zinc-blende Ge0.5Si0.5, hafnium replacing silicon, modeled as ordered, uncharged defects at 1E20/cm³ by HSE06 (partly with r2SCAN force constants) + T-matrix and Boltzmann transport (remark: the same calculation in r2SCAN missed its lab check; from a small supercell, whose images affect the defect strongly; the real, disordered material conducts heat much less well) => reduction of the lattice thermal conductivity at 300 K 76 %, added thermal resistivity at 300 K 24 m K/kW
gallium zinc oxide (amorphous, 1 Ga per 5 Zn), O vacancy (charge +1; the missing O was bonded to 1 Ga and 3 Zn; nearest metals Ga at 1.8 Å, Zn at 2.3 Å, Zn at 2.3 Å, Zn at 2.4 Å and Zn at 3.5 Å) by HSE06 on r2SCAN geometries (remark: not checked against measurements; a learned potential made the glass; this form is never the stable one in HSE06) => standard deviation of the whole ESR pattern from In, Ga and H hyperfine splittings 69.1 mT, standard deviation of the whole ESR pattern from In, Ga and H hyperfine splittings (without the nucleus that adds most) 0.8 mT, participation ratio of the spin (as a share of a cell of about 150 atoms) 0.037